Computed values

[PBE+D3(BJ)] trigonal Ga2AlIn3N6 in P31m (remark: doubtful: it includes the strain energy of another functional's geometry): mixing energy relative to InGaN2 and InAlN2 in the P3m1 structure = -2.228 meV atom⁻¹